Calculations on ZnIn2SnP4 (Pmm2) with r²SCAN yield an average volume per atom of 24.2 Å³ per atom.
With AM05, we obtain for MgCdCoAs2O8 (P1) ((001) biaxial strain, ε = -0.8%) a maximum site-projected spin moment of 2.573 μ_B.
Calculations on FePt4Ni4 (I4/mmm) with GGA-PBEsol yield an average volume per atom of 12.7 Å³ per atom.
With GAM, we obtain for C14H14N4O4 (P-1) ((100) biaxial strain, ε = +3%) a calculated energy band gap of 1.66 eV.
With PET-OMat-S (machine-learned potential), we obtain for Ca8Te3SeH8 (C2/m) a formation enthalpy of -1.03 eV/atom.
Calculations on Zr3Ta5Si8 (Pm) with SCAN yield a density of states N(E) averaged over approximately EF ± 0.4 eV of 0.447 states/eV per atom.
With r²SCAN, we obtain for VGe2 (I4/mmm) an average volume per atom of 14.5 Å³ per atom.
Calculations on CdZrCu4 (F-43m) with GGA-PBEsol yield a calculated energy band gap of 0.00 eV.